First-principles data

Q: What does DFT-r2SCAN give for cubic CoMnCr<sub>4</sub>S<sub>8</sub> in F-43m?
A: The G is 41.4 GPa, the Young's modulus (Y) is 108 GPa, the lateral contraction ratio ν is 0.30, the calculated density is 3.83 g cm⁻³, the inverse volume compressibility is 90.6 GPa and the universal anisotropy factor A<sub>U</sub> is 0.19.

Q: What does DFT-r2SCAN give for HgMo6S8 in R-3?
A: The λ<sub>dip</sub> (reflectance) is 540 nm and the reflectivity at the dip wavelength is 41 %.

Q: What does r2SCAN+rVV10 give for triclinic C<sub>9</sub>H<sub>5</sub>ClN<sub>2</sub>O<sub>2</sub> in P-1?
A: The nearest-neighbour bond length d(C–H) is 1.08 Å, the nearest-neighbour bond length d(C–N) is 1.30 Å, the closest C–C contact distance is 1.35 Å, the nearest-neighbour bond length d(C–O) is 1.35 Å and the nearest-neighbour bond length d(C–Cl) is 1.73 Å.

Task: estimate the r2SCAN+U shifted to the HSE06 gap result for tetragonal Mn<sub>3</sub>O<sub>2</sub>F<sub>4</sub> in P4<sub>2</sub>/mnm.
Answer: direct absorption edge (α = 1 μm⁻¹) 3.13 eV, calculated absorption onset energy minus bandgap 0.00 eV, direct absorption edge (α = 10 μm⁻¹) 3.26 eV, direct absorption coefficient at 589 nm 0.00 per μm and ideal solar cell efficiency η (thickness L = 0.5 μm, direct absorption) 2.8 %